Computed values

alpha-Ga2O3 [R-3c], Ti on Ga's site / DFT-r2SCAN / shortest Ti–O bond length, q = +1 1.89 angstrom / magnitude of the Ti displacement from its lattice site for defect charge +1 0.01 angstrom